DFT results

Task: estimate the SevenNet-0+D3(BJ) (machine-learned potential) result for rhombohedral CaY2ZrO6 in R3.
Answer: bulk modulus 129 GPa

Q: What does PET-OMat-S (machine-learned potential) give for cubic ZrCo2Al in Fm-3m?
A: The bulk modulus is 155 GPa.

Q: What does DFT-PBEsol give for hexagonal Cr2ZnN in P63/mmc?
A: The bulk modulus is 170 GPa.

Q: What does EAM (force field) give for Ti2TaMo5 in P42/mmc?
A: The bulk modulus is 209 GPa.

Q: What does DFT-PBEsol give for K4ThS4 in C2/m?
A: The bulk modulus is 22 GPa.

Q: What does DFT-PBEsol give for tetragonal MgBeGe2P4 in I-4?
A: The bulk modulus is 78 GPa.

Q: What does DFT-PBEsol give for Zr2BN in Cmcm?
A: The bulk modulus is 217 GPa.

Task: estimate the PET-OMat-S (machine-learned potential) result for rhombohedral Ca2CoRh3 in R-3m.
Answer: bulk modulus 107 GPa

Task: estimate the PET-OMat-S (machine-learned potential) result for tetragonal NdRu2AsP in I4mm.
Answer: bulk modulus 109 GPa

Task: estimate the MACE-MPA-0 (machine-learned potential) result for monoclinic IrCu6 in C2/m.
Answer: bulk modulus 154 GPa

Q: What does AM05 give for tetragonal Cs4RbAuO2Se in P4/mmm?
A: The bulk modulus is 22 GPa.

Task: estimate the PET-OMat-S (machine-learned potential) result for trigonal TiSn4C5 in P3m1.
Answer: bulk modulus 128 GPa